Formula	Space group	Case	Method	Remark	Result
Ce-doped monoclinic (P21/c) HfO2 with 12.5% of the cation sites substituted, the dopants filling adjacent cation planes in turn, normal to the polar phase's c axis	-	Hf28Ce4O64 supercell, zero stress	r2SCAN+rVV10	-	mass density ρ 9.684 g cm⁻³; effective polar phonon wavenumber 330 1/cm
gaseous W(CO)2(PH3)	-	name: dicarbonyl(phosphine)tungsten	B2GP-PLYP-D3(BJ)//ωB97X-D3(BJ)	not checked against measurements; a ground state's spin is unsure	adiabatic ionization energy 7.26 eV
Pca2₁ ZrO2 with 6.25% Sc on cation sites, compensated by vacancies on 1.56% of O sites	-	(111) film, equibiaxial strain +2%, one SQS realization (Zr30Sc2O63), lowest unconstrained path found for polarization switching in 32 f.u.	r2SCAN+rVV10	-	V_TS per cation 34.36 Å^3; computed band gap (at the transition state) 4.14 eV
gaseous TaF4(SMe)	-	name: tetrafluoro(methanethiolato)tantalum	PBE0-D3(BJ)//ωB97X-D3(BJ)	not checked against measurements	vertical IP 10.15 eV; adiabatic ionization energy 9.20 eV; vertical first electron affinity 0.90 eV; adiabatic electron affinity 1.34 eV; anion vertical detachment energy 1.92 eV
O-vacancy defect in a-In-Ga-Zn-O of metal composition In:Ga:Zn = 3:2:1 (atomic)	-	realization no. 6 of the 174-atom cell	HSE06 (relaxed in HSE06) + transition-state theory with r2SCAN prefactors	a learned potential made the glass; not checked against measurements	Arrhenius activation energy of the defect diffusivity (q = +2, 100–400 °C) 1.47 eV; log10 of the diffusion prefactor in cm²/s (charge +2, 100 to 400 °C) 0.7
Ge(100)-2×1 saturated with one OH and one H per dimer (OH groups aligned on one side of the row)	-	band of the Hf-N stretch of N bonded to two C and Hf (mixed with the rock of CH3 bonded to N; skeletal bend at N bonded to two C and Hf; the 2nd highest in wavenumber of 3 such; one mode per cell) at the reacting site after the step O-H* + Hf(NEtMe)4 → O-Hf(NEtMe)3* + HNEtMe, slab model with a cell area of 1.3 nm²	rev-vdW-DF2	the product may have lower forms	harmonic vibrational frequency 503 1/cm
elementary step SiH3Br* → SiH2Br* + H* on Si-terminated MoSi2(10-11) (hexagonal phase)	-	-	r2SCAN+rVV10//rev-vdW-DF2	not checked against measurements	ΔE_r (each adsorbed species calculated separately) -0.96 eV
the reaction SiF3* → SiF2* + F* on Rh(111)	-	-	rev-vdW-DF2	not checked against measurements	ΔE_r (each adsorbed species calculated separately) 1.01 eV
alpha-Al2O3	R-3c	N on O's site, charge +2, spin 1/2, about C1 symmetry, nucleus: O with 1 N at 1.44 Å and 3 Al at 1.86 to 2.15 Å, 1.44 Å from the atom with the most spin	hybrid DFT (HSE06)	-	¹⁷O isotropic hyperfine coupling constant -6.33 MHz; uniaxial hyperfine constant b of the oxygen-17 nucleus (A∥ = a + 2b) -13.7 MHz; eQV_zz/h at the ¹⁷O nucleus -13.3 MHz; electric field gradient asymmetry parameter 0.37; local spin population from Voronoi analysis 0.060 electrons; local s-channel spin population (PAW-sphere projection) 0.001 electrons
gas-phase dissociation ZrCl2(NMe2)2⁺ → ZrCl(NMe2)2⁺ + Cl	-	-	ωB97M-V//ωB97X-D3(BJ)	not checked against measurements	dissociation energy D_0 3.32 eV
gas-phase dissociative electron attachment e⁻ + Sn(vinyl) → Sn⁻ + C2H3	-	-	PBE0-D3(BJ)//ωB97X-D3(BJ)	not checked against measurements	reaction threshold energy from thermochemistry at 0 K 1.36 eV
the aqueous equilibrium CH2O2 ⇌ CHO2⁻ + H⁺	-	ligand, in any protonation state: formate	r2SCAN-D4/SMD//B3LYP-D4 with 12 explicit outer waters	the method's mean absolute error on like measurements is 2.0 log units	pKa value at 25 °C 0.7